Calculations on HF-induced splitting of In(OH)2(H2O)-AsH2 (InAs model cluster) at its In–As bond under aqueous conditions (4 further explicit waters, etchant at 1 mol/L, a path on which the metal first binds the new group) with ωB97M-V/SMD//B3LYP-D4 (remark: this method missed its lab check; the metal has fewer neighbors than in many solids, so may react far more easily than its film; the metal may hold too few waters; ωB97M-V's barriers on metals are below measured ones) yield an overall free-energy barrier ΔG‡ (25 °C, largest climb from the reactants or any earlier minimum, even an off-pathway one) of 100.5 kJ mol⁻¹ and a decadic logarithm of the Eyring–Polanyi rate per bond in s⁻¹ at 25 °C with etchant at 1 mol dm⁻³ of -4.8. Calculations on the aqueous cleavage of the Si-Si bond of SiH(OSiH3)2-SiH3 (a cluster model of silicon's native oxide) by water (helped by H3PO4) (3 further explicit waters, etchant at 1 mol/L, associative path) with PBE0-D3(BJ)/SMD//B3LYP-D4 (remark: this method missed its lab check) yield a ΔG‡(25 °C, largest rise from reactants or any earlier minimum) of 107.2 kJ mol⁻¹ and a decadic logarithm of the Eyring–Polanyi rate per bond in s⁻¹ at 25 °C with etchant at 1 mol dm⁻³ of -6.0. Calculations on the aqueous cleavage of the Ge-Si bond of GeH2(SiH3)-SiH3 (a cluster model of SiGe) by HF (2 further explicit waters, etchant at 1 mol/L, direct path with no adduct) with r²SCAN-D4/SMD//B3LYP-D4 (remark: this method missed its lab check; ωB97M-V's barriers for Ge and SiGe are far above those from measured etch rates) yield a ΔG‡(25 °C, largest rise from reactants or any earlier minimum) of 181.9 kJ mol⁻¹ and a decadic logarithm of the Eyring–Polanyi rate per bond in s⁻¹ at 25 °C with etchant at 1 mol dm⁻³ of -19.1. Calculations on the Sc-O bond-breaking step in the wet etch of Sc(OH)2(H2O)-OSi(OH)3 (cluster model of Sc silicate) by aqueous H2O2 (O-O bond retained) (3 further explicit waters, etchant at 1 mol/L, a path on which the metal first binds the new group) with PBE0-D3(BJ)/SMD//B3LYP-D4 (remark: this method missed its lab check; the metal has fewer neighbors than in many solids, so may react far more easily than its film; the metal may hold too few waters; ωB97M-V's barriers on metals are below measured ones; forms with a further bridge, which can be much lower, were left out) yield an overall free-energy barrier ΔG‡ (25 °C, largest climb from the reactants or any earlier minimum, even an off-pathway one) of 42.8 kJ mol⁻¹ and a decadic logarithm of the Eyring–Polanyi rate per bond in s⁻¹ at 25 °C with etchant at 1 mol dm⁻³ of 5.3. With LC-ωPBE-D3(BJ)/SMD//B3LYP-D4, we obtain for the splitting of the silicon–nitrogen bond of SiF2-NH in the SiF2NH(SiH2NH) ring, a molecular model of silicon nitride, through H3O⁺-mediated acid hydrolysis in water (3 further explicit waters, etchant at 1 mol/L, an alternative to the lowest path found, associative path) (remark: this method missed its lab check; the vibrations don't confirm a saddle; ωB97M-V's Si-N barriers are far below those from measured etch rates) a ΔG‡(25 °C, largest rise from reactants or any earlier minimum) of 45.8 kJ mol⁻¹. Calculations on the aqueous Ge(OH)3-OSiH3 + HF reaction (Ge–O cleavage, SiGe oxide cluster model) (2 further explicit waters, etchant at 1 mol/L, associative path) with ωB97M-V/SMD//B3LYP-D4 (remark: this method missed its lab check) yield a ΔG‡(25 °C, largest rise from reactants or any earlier minimum) of 36.0 kJ mol⁻¹, a decadic logarithm of the Eyring–Polanyi rate per bond in s⁻¹ at 25 °C with etchant at 1 mol dm⁻³ of 6.5 and a log10 k_Eyring (second order, per bond, k in L mol⁻¹ s⁻¹, dilute limit, 25 °C) of 6.5. Calculations on the aqueous cleavage of the Si-O bond of Si(OSiH3)(OH)2-OSiH3 (a cluster model of SiO2) by HF2⁻ (4 further explicit waters, etchant at 1 mol/L, associative path) with ωB97M-V/C-PCM//B3LYP-D4 (remark: this method missed its lab check) yield a ΔG‡(25 °C, largest rise from reactants or any earlier minimum) of 49.2 kJ mol⁻¹ and a decadic logarithm of the Eyring–Polanyi rate per bond in s⁻¹ at 25 °C with etchant at 1 mol dm⁻³ of 4.2. With PBE0-D3(BJ)/SMD//B3LYP-D4, we obtain for the aqueous oxidation of the Si-Si bond of SiF2-Si on an edge of a ten-atom cage cut from silicon and capped with H, as on a (100) face (a cluster model of silicon) by H2O2 with NH3 (3 further explicit waters, etchant at 1 mol/L, its parts already together, multistep oxidation) (remark: this method missed its lab check) a ΔG‡(25 °C, largest rise from reactants or any earlier minimum) of 40.3 kJ mol⁻¹ and a per-bond log10 TST rate (rate in s⁻¹) for 1 M preassociated etchant at T = 25 °C of 5.7. With LC-ωPBE-D3(BJ)/SMD//B3LYP-D4, we obtain for the aqueous cleavage of the Si-H bond of SiH(NH2)2-H (a cluster model of hydrogen-rich nitride or polysilazane) by F⁻ (3 further explicit waters, etchant at 1 mol/L, an alternative to the lowest path found, associative path) (remark: this method missed its lab check) a ΔG‡(25 °C, largest rise from reactants or any earlier minimum) of 104.9 kJ mol⁻¹. With ωB97M-V/C-PCM//B3LYP-D4, we obtain for the Si-O bond-breaking step in the wet etch of Si(CH3)(OH)2-OSi(OH)3 (low-k organosilicate glass cluster model) by aqueous HF with HCl (3 further explicit waters, etchant at 1 mol/L, its parts already together, an alternative to the lowest path found, associative path) (remark: this method missed its lab check) a ΔG‡(25 °C, largest rise from reactants or any earlier minimum) of 55.2 kJ mol⁻¹. Calculations on Si-N bond breaking by 2 HF (aqueous, Si3N4 cluster model Si(NH2)(OH)2-N(SiH3)2) (3 further explicit waters, etchant at 1 mol/L, its parts already together, an alternative to the lowest path found, associative path) with ωB97M-V/SMD//B3LYP-D4 (remark: this method missed its lab check; ωB97M-V's Si-N barriers are far below those from measured etch rates) yield a ΔG‡(25 °C, largest rise from reactants or any earlier minimum) of 36.4 kJ mol⁻¹. Calculations on the aqueous cleavage of the Ge-O bond of Ge(GeH3)2(OH)-OGeH3 (a cluster model of germanium's native oxide) by acid hydrolysis with H3O⁺ (3 further explicit waters, etchant at 1 mol/L, associative path) with ωB97M-V/C-PCM//B3LYP-D4 (remark: this method missed its lab check) yield a ΔG‡(25 °C, largest rise from reactants or any earlier minimum) of 45.7 kJ mol⁻¹ and a decadic logarithm of the Eyring–Polanyi rate per bond in s⁻¹ at 25 °C with etchant at 1 mol dm⁻³ of 4.8. Calculations on the breaking of the germanium–silicon bond of Ge(SiH3)3-SiH3, a cluster mimicking SiGe, by the F⁻ anion with the NH4⁺ cation in water (3 further explicit waters, etchant at 1 mol/L, its parts already together, direct path with no adduct) with ωB97M-V/SMD//B3LYP-D4 (remark: this method missed its lab check; a lower path may exist; ωB97M-V's barriers for Ge and SiGe are far above those from measured etch rates) yield a ΔG‡(25 °C, largest rise from reactants or any earlier minimum) of 191.3 kJ mol⁻¹ and a per-bond log10 TST rate (rate in s⁻¹) for 1 M preassociated etchant at T = 25 °C of -20.7. Calculations on the aqueous scission of the germanium–oxygen bond in Ge(OH)-OGeOH (a molecular model for GeO) by HF in the presence of H3O⁺ (3 further explicit waters, etchant at 1 mol/L, its parts already together, an alternative to the lowest path found, associative path) with ωB97M-V/C-PCM//B3LYP-D4 (remark: this method missed its lab check; rough, as a constrained structure stands in for a saddle) yield a ΔG‡(25 °C, largest rise from reactants or any earlier minimum) of 26.9 kJ mol⁻¹. With PBE0-D3(BJ)/SMD//B3LYP-D4, we obtain for the aqueous reaction in which the HO2⁻ anion oxidizes the silicon–germanium bond of the SiGe model cluster SiH2(GeH3)-GeH3 (1 further explicit water, etchant at 1 mol/L, multistep oxidation) (remark: this method missed its lab check; with so few waters the barrier may be far off; ωB97M-V's barriers for Ge and SiGe are far above those from measured etch rates) a ΔG‡(25 °C, largest rise from reactants or any earlier minimum) of 36.0 kJ mol⁻¹ and a decadic logarithm of the Eyring–Polanyi rate per bond in s⁻¹ at 25 °C with etchant at 1 mol dm⁻³ of 6.5. Calculations on the aqueous cleavage of the Si-Sb bond of SiF3-SbH2 (a cluster model of antimony-doped silicon) by water (3 further explicit waters, in pure water, associative path) with ωB97M-V/SMD//B3LYP-D4 (remark: this method missed its lab check) yield a ΔG‡(25 °C, largest rise from reactants or any earlier minimum) of 57.6 kJ mol⁻¹ and a log10(k_Eyring/s⁻¹) per bond at 25 °C in pure water of 2.7. Calculations on the aqueous reaction of water with the InP model cluster In(OH)2(H2O)-PH2 that breaks the In–P bond (no further explicit waters, etchant at 1 mol/L, hydrolysis) with ωB97M-V/SMD//B3LYP-D4 (remark: this method missed its lab check; the metal has fewer neighbors than in many solids, so may react far more easily than its film; the metal may hold too few waters; ωB97M-V's barriers on metals are below measured ones) yield a ΔG‡(25 °C, largest rise from reactants or any earlier minimum) of 109.8 kJ mol⁻¹ and a log10(k_Eyring/s⁻¹) per bond at 25 °C in pure water of -6.4. Calculations on the wet-etch step in which H2PO4⁻(aq) cleaves the Zn-O bond of Zn(OH)(H2O)2-OZn(OH)(H2O)2 (a cluster standing in for IGZO, ITO or another oxide of In, Ga, Zn or Sn) (3 further explicit waters, etchant at 1 mol/L, a path on which the metal first binds the new group) with ωB97M-V/C-PCM//B3LYP-D4 (remark: this method missed its lab check; the metal has fewer neighbors than in many solids, so may react far more easily than its film; the metal may hold too few waters; ωB97M-V's barriers on metals are below measured ones; forms with a further bridge, which can be much lower, were left out) yield a ΔG‡(25 °C, largest rise from reactants or any earlier minimum) of 33.9 kJ mol⁻¹ and a decadic logarithm of the Eyring–Polanyi rate per bond in s⁻¹ at 25 °C with etchant at 1 mol dm⁻³ of 6.9. Calculations on HF-induced splitting of Si(OH)3-OSi(OH)3 (SiO2 model cluster) at its Si–O bond under aqueous conditions (1 further explicit water, etchant at 1 mol/L, an alternative to the lowest path found, associative path) with PBE0-D3(BJ)/SMD//B3LYP-D4 (remark: this method missed its lab check) yield a ΔG‡(25 °C, largest rise from reactants or any earlier minimum) of 74.7 kJ mol⁻¹. Calculations on Hf-O bond breaking by aqueous HF/H3O⁺ etchant in the Hf(OSiH3)2(OH)-OSiH3 cluster model of Hf silicate (3 further explicit waters, etchant at 1 mol/L, its parts already together, a second alternative to the lowest path found, a path on which the metal first binds the new group) with LC-ωPBE-D3(BJ)/SMD//B3LYP-D4 (remark: this method missed its lab check; the metal has fewer neighbors than in many solids, so may react far more easily than its film; the metal may hold too few waters; ωB97M-V's barriers on metals are below measured ones; forms with a further bridge, which can be much lower, were left out) yield a ΔG‡(25 °C, largest rise from reactants or any earlier minimum) of 38.3 kJ mol⁻¹. Calculations on the reaction of the OH⁻ anion with Si(OSiH3)F2–OSiH3 (model compound for SiO2) that cleaves the Si–O linkage in water (6 further explicit waters, etchant at 1 mol/L, associative path) with ωB97M-V/C-PCM//B3LYP-D4 (remark: this method missed its lab check) yield a ΔG‡(25 °C, largest rise from reactants or any earlier minimum) of 70.2 kJ mol⁻¹ and a decadic logarithm of the Eyring–Polanyi rate per bond in s⁻¹ at 25 °C with etchant at 1 mol dm⁻³ of 0.5. Calculations on the aqueous cleavage of the Si-O bond of Si(OSi(OH)3)2F-OSi(OH)3 (a cluster model of SiO2) by OH⁻ (3 further explicit waters, etchant at 1 mol/L, an alternative to the lowest path found, associative path) with ωB97M-V/SMD//B3LYP-D4 (remark: this method missed its lab check) yield a ΔG‡(25 °C, largest rise from reactants or any earlier minimum) of 56.6 kJ mol⁻¹. With ωB97M-V/C-PCM//B3LYP-D4, we obtain for the breaking by water, helped by H3PO4, of the Si-Si bond of an edge SiHF-Si on a ten-atom silicon cage capped with H (a (100)-face cluster model of silicon), in aqueous solution (3 further explicit waters, etchant at 1 mol/L, associative path) (remark: this method missed its lab check) a ΔG‡(25 °C, largest rise from reactants or any earlier minimum) of 107.3 kJ mol⁻¹ and a decadic logarithm of the Eyring–Polanyi rate per bond in s⁻¹ at 25 °C with etchant at 1 mol dm⁻³ of -6.0. Calculations on the aqueous oxidation of the Si-H bond of Si-H on the dimer of a nine-atom cage cut from Si(100) and capped with H (a cluster model of silicon) by peracetic acid with HF (3 further explicit waters, etchant at 1 mol/L, its parts already together, one-step oxidation) with LC-ωPBE-D3(BJ)/SMD//B3LYP-D4 (remark: this method missed its lab check) yield a ΔG‡(25 °C, largest rise from reactants or any earlier minimum) of 149.3 kJ mol⁻¹ and a per-bond log10 TST rate (rate in s⁻¹) for 1 M preassociated etchant at T = 25 °C of -13.4.